The (001) surface of Mo (Im-3m) (9.4 Å film) was studied in r2SCAN+rVV10, where its DOS within ~0.2 eV of E_F equals 0.975 states/eV per atom.

orthorhombic Ta2VC3(010) (Immm) (thickness t = 8.7 Å) was studied in DFT-PBEsol (remark: doubtful), where its DOS within ~0.2 eV of E_F equals 0.381 states/eV per atom.

CrB-type zirconium monosilicide(110) (thickness t = 10.5 Å) was studied in DFT-PBEsol, where its DOS within ~0.2 eV of E_F equals 0.710 states/eV per atom.

rhombohedral VTaC2 (R-3m) was studied in DFT-PBE, where its DOS within ~0.2 eV of E_F equals 0.417 states/eV per atom and its ⟨v_F⟩ equals 4.832 10⁵ m/s.

orthorhombic CoCuSi2(010) (Pmc21) (thickness t = 17.3 Å) was studied in DFT-PBE, where its DOS within ~0.2 eV of E_F equals 0.447 states/eV per atom.

The (11-20) surface of TiHfCN (R3m) (9.5 Å film) was studied in DFT-PBEsol, where its DOS within ~0.2 eV of E_F equals 0.402 states/eV per atom.

Within r2SCAN+D4, a film with its surfaces parallel to the (001) planes of silver monochloride (approximately 11 Å thick, with Au on the outermost Ag sites) is found to have a DOS within ~0.2 eV of E_F of 0.105 states/eV per atom.

tetragonal ThRhSi3(100) (I4mm) (thickness t = 4.2 Å) was studied in r2SCAN+SOC (remark: doubtful), where its DOS within ~0.2 eV of E_F equals 0.472 states/eV per atom.

Within DFT-PBE, B2 cobalt monoaluminide(110) (thickness t = 12.0 Å) is found to have a DOS within ~0.2 eV of E_F of 0.501 states/eV per atom.

LiPdGa2 (Fm-3m) was studied in optB88-vdW, where its DOS within ~0.2 eV of E_F equals 0.279 states/eV per atom and its ⟨v_F⟩ equals 9.984 10⁵ m/s.

Within DFT-r2SCAN, orthorhombic Ru3Pt(100) (Imm2) (thickness t = 6.8 Å) is found to have a DOS within ~0.2 eV of E_F of 1.229 states/eV per atom.

Within DFT-r2SCAN, tetragonal SrCu2Sb2(100) (P4/nmm) (thickness t = 6.8 Å) is found to have a DOS within ~0.2 eV of E_F of 0.406 states/eV per atom.

monoclinic CrFe4(100) (C2/m) (thickness t = 17.2 Å) was studied in DFT-PBEsol, where its DOS within ~0.2 eV of E_F equals 0.931 states/eV per atom, its degree of spin polarisation around E_F equals 16.73 % and its largest on-site spin moment equals 2.472 μ_B.

The (010) surface of FeNiB2 (Pmc21) (11.7 Å film) was studied in DFT-PBE (remark: doubtful), where its DOS within ~0.2 eV of E_F equals 0.646 states/eV per atom.

A film with its surfaces parallel to the (11-20) planes of ordered Hf0.5Zr0.5 (around 10 Å in thickness) was studied in DFT-PBE (remark: doubtful), where its DOS within ~0.2 eV of E_F equals 0.893 states/eV per atom.

monoclinic cobalt monogermanide(100) (thickness t = 16.9 Å) was studied in DFT-r2SCAN, where its DOS within ~0.2 eV of E_F equals 0.568 states/eV per atom.